r²SCAN run on Sr2LaIrO6 [C2/m, monoclinic] finished: 5d orbital population per La atom (occupied states) = 1.3, occupied La 5d band center relative to the valence band maximum = -3.92 eV, 4f orbital population per La atom (occupied states) = 0.3, occupied La 4f band center relative to the valence band maximum = -2.88 eV, 5d orbital population per Ir atom (occupied states) = 6.3, occupied Ir 5d band center relative to the valence band maximum = -4.63 eV